Q: What does r2SCAN+rVV10 give for HgAs2O6 (P-31m, no. 162)?
A: The mass density is 7.25 g/cc, the energy above the convex hull of competing phases is -71 meV atom⁻¹ and the cohesive energy (E_coh) is 3.87 eV/atom.

Task: estimate the r2SCAN+rVV10 result for SnFe4Se3S2 (I4/mmm, no. 139).
Answer: mass density 5.04 g/cc, energy above the convex hull of competing phases 70 meV atom⁻¹, cohesive energy (E_coh) 4.13 eV/atom and density of states at the Fermi level 0.27 per eV per atom

Task: estimate the r2SCAN+rVV10 result for GeSbBr8 (P-1, no. 2).
Answer: mass density 4.17 g/cc, energy above the convex hull of competing phases 10 meV atom⁻¹ and cohesive energy (E_coh) 2.46 eV/atom

Q: What does r2SCAN give for In2CuGe2N5 (Cmc2_1, no. 36)?
A: The mass density is 6.26 g/cc, the energy above the convex hull of competing phases is 56 meV atom⁻¹ and the cohesive energy (E_coh) is 4.10 eV/atom.

Q: What does r2SCAN give for PtGeO3 (P-1)?
A: The mass density is 9.98 g/cc and the density of states at the Fermi level is 0.14 per eV per atom.

Q: What does r2SCAN give for SnAlCoFe7 (R3m, no. 160)?
A: The mass density is 7.84 g/cc, the energy above the convex hull of competing phases is 86 meV atom⁻¹, the cohesive energy (E_coh) is 4.47 eV/atom and the density of states at the Fermi level is 0.71 per eV per atom.

Q: What does r2SCAN give for Mn13Pd7Ga (Imm2)?
A: The mass density is 8.21 g/cc, the energy above the convex hull of competing phases is 22 meV atom⁻¹, the cohesive energy (E_coh) is 3.87 eV/atom and the density of states at the Fermi level is 0.53 per eV per atom.

Q: What does r2SCAN give for TiO2 (I-42d, no. 122)?
A: The mass density is 2.81 g/cc, the energy above the convex hull of competing phases is 151 meV atom⁻¹ and the cohesive energy (E_coh) is 6.63 eV/atom.
Experimentally, TiO2 (phase not stated) has a cohesive energy of 1913 kJ/mol (standard enthalpy of atomisation at 298 K). Experimentally, TiO2 (rutile, P42/mnm) has a density of 4.26 g/cm³ (specific gravity).

Q: What does r2SCAN give for Hf6Zr2C (C2/m) (no spin)?
A: The mass density is 11.18 g/cc, the cohesive energy (E_coh) is 6.57 eV/atom and the density of states at the Fermi level is 0.522 per eV per atom.

Q: What does r2SCAN give for NiAs-type FeSb (P63/mmc)?
A: The mass density is 7.99 g/cc, the energy above the convex hull of competing phases is 90 meV atom⁻¹, the cohesive energy (E_coh) is 3.52 eV/atom and the density of states at the Fermi level is 0.51 per eV per atom.
Experimentally, it has a density of 8.05 g/cm³ (hexagonal, X-ray diffraction).

Q: What does r2SCAN give for Bi2Pb2Pd5CoSe4 (P2/m, no. 10)?
A: The mass density is 9.67 g/cc, the cohesive energy (E_coh) is 3.58 eV/atom and the density of states at the Fermi level is 0.266 per eV per atom.

Q: What does r2SCAN give for Na2MgMn2P2F2 (I4/mmm)?
A: The mass density is 3.48 g/cc, the energy above the convex hull of competing phases is 18 meV atom⁻¹ and the cohesive energy (E_coh) is 3.84 eV/atom.

Q: What does r2SCAN give for Sn2InV9 (P-3c1, no. 165)?
A: The mass density is 7.04 g/cc, the energy above the convex hull of competing phases is 16 meV atom⁻¹, the cohesive energy (E_coh) is 4.34 eV/atom and the density of states at the Fermi level is 0.61 per eV per atom.

Task: estimate the r2SCAN result for Ca5Cs2ClF11 (Cmmm, no. 65).
Answer: mass density 3.55 g/cc, energy above the convex hull of competing phases 64 meV atom⁻¹ and cohesive energy (E_coh) 5.03 eV/atom

Task: estimate the r2SCAN+rVV10 result for WMg2Se5 (P1, no. 1).
Answer: mass density 5.78 g/cc, energy above the convex hull of competing phases 63 meV atom⁻¹ and cohesive energy (E_coh) 4.10 eV/atom

Q: What does r2SCAN give for Zr3HfC2 (P-3m1, no. 164)?
A: The mass density is 7.69 g/cc, the energy above the convex hull of competing phases is 53 meV atom⁻¹, the cohesive energy (E_coh) is 7.14 eV/atom and the density of states at the Fermi level is 0.55 per eV per atom.

Task: estimate the r2SCAN result for Mo9Si (P2_1/c, no. 14).
Answer: mass density 9.69 g/cc, energy above the convex hull of competing phases 67 meV atom⁻¹, cohesive energy (E_coh) 5.60 eV/atom and density of states at the Fermi level 0.46 per eV per atom

Q: What does r2SCAN give for NbCuSr3N4 (P2_1/c, no. 14) (non-spin-polarized)?
A: The mass density is 4.96 g/cc and the cohesive energy (E_coh) is 4.91 eV/atom.

Q: What does r2SCAN give for Er2MoO5 (P4/m)?
A: The mass density is 8.30 g/cc and the energy above the convex hull of competing phases is 27 meV atom⁻¹.

Q: What does r2SCAN+U+rVV10 give for MnGeTeO6 (P312, no. 149)?
A: The mass density is 5.78 g/cc and the energy above the convex hull of competing phases is 1 meV atom⁻¹.

Task: estimate the r2SCAN result for TaHf2C (P2_1/m, no. 11).
Answer: mass density 13.81 g/cc, energy above the convex hull of competing phases 73 meV atom⁻¹, cohesive energy (E_coh) 7.58 eV/atom and density of states at the Fermi level 0.70 per eV per atom

Task: estimate the r2SCAN+rVV10 result for AlHf6P2 (P-62c, no. 190).
Answer: mass density 11.61 g/cc, energy above the convex hull of competing phases 31 meV atom⁻¹, cohesive energy (E_coh) 6.50 eV/atom and density of states at the Fermi level 0.24 per eV per atom

Task: estimate the r2SCAN result for LaBaLiTeS2 (Pnma, no. 62).
Answer: mass density 4.78 g/cc, energy above the convex hull of competing phases 75 meV atom⁻¹ and cohesive energy (E_coh) 4.68 eV/atom

Task: estimate the r2SCAN+U result for Ni5O6 (C2/m, no. 12).
Answer: mass density 6.12 g/cc and energy above the convex hull of competing phases 55 meV atom⁻¹